HSE06 ΔSCF on r²SCAN+rVV10 geometries run on OCH3-terminated α-cristobalite SiO2(101) (4.9 OCH3/nm²), surface C atom (bonded to 3 H, and to Cl of the adsorbate; 0.4 Å above the adsorbate-free surface's top heavy atom) beside reacted SiCl4 (split into Cl3Si (on O) and CH3Cl (with CH3 from the slab, with no bond to the surface)), adsorption density 0.61 nm⁻² (remark: its lab check passed, but had no case like this; other products may be lower) finished: C 1s binding energy (referenced to the vacuum level of the adsorbate-free surface, calibrated to one measured line) = 290.58 eV
RPBE run on S at the coincidence interface of Ru(0001) with TiN(001), one solute atom per 1.01 nm², matched at 16:11 surface cells, rotated by 4.3°, TiN strained by 3.1% and -0.2% (remark: the same calculation in r2SCAN missed its lab check; an idealized interface, with no sites tried inside the TiN) finished: ΔW_sep per solute atom (Rice-Wang), solute on the TiN fracture surface, negative for embrittlement = -0.43 eV
ωB97X-D3(BJ) run on gaseous VPhCl3⁺, singlet, cation of: trichloro(phenyl)vanadium finished: zero point energy (ZPE) = 2.614 eV
hybrid DFT (HSE06) run on m-zirconia, Pd dopant on a Zr site (Pd_{Zr}), charge +1, spin 1/2, about C1 symmetry, nucleus: Zr with 7 O at 2.04 to 2.30 Å, 4.78 Å from the atom with the most spin (remark: not checked against measurements; a lower, rearranged state exists) finished: e²qQ/h (⁹¹Zr) = -28.2 MHz, asymmetry parameter of the electric-field-gradient (EFG) tensor = 0.48
DFT (r2SCAN) run on oxygen interstitial close to the amorphous ZrO2/amorphous Al2O3 interface, 5.5 Å from interface 1 in a-Al2O3, coordinated by 2 Al and 1 O in the 0 charge state and by 4 Al in the -2 charge state (remark: one site in one model; shallow levels aren't counted; includes a wider rearrangement of the stack) finished: thermodynamically stable charge state with EF at the valence band maximum of amorphous ZrO2 = 0.00 e, q at EF = E_CBM of amorphous ZrO2 = -2 e
rev-vdW-DF2 run on subsurface interstitial F under the Ni-terminated δ-Ni2Si(100) surface, b<a<c axes, F at 1.9 atoms per nm², lowest-energy site in the 2.15–4.3 Å depth range (remark: metastable, as a structure with a displaced host atom lies lower) finished: smallest of the three fluorine vibration frequencies in the rigid-lattice approximation = 217 cm-1, wavenumber ν̃ of the second highest of three localised fluorine vibrations in a static lattice = 300 cm-1, F vibrational frequency (highest of three modes, frozen lattice) = 425 cm-1
DFT-PBEsol run on intergranular diffusion of W along the Σ5 (001) twist grain boundary of fcc Rh (remark: the same calculation in r2SCAN missed its lab check) finished: ΔE for moving the solute from its most stable bulk Rh site to the segregation site (negative = downhill) = -0.18 eV
PBEsol on HSE06 geometries run on zincblende gallium arsenide [F-43m, #216], Ti interstitial (Ti_{i}), charge +1, spin 3/2, about Td symmetry, nucleus: Ga with 4 As at 2.45 to 2.46 Å, 6.21 Å from the atom with the most spin, mean of 12 alike finished: net spin within the atom's Voronoi cell = 0.002 electrons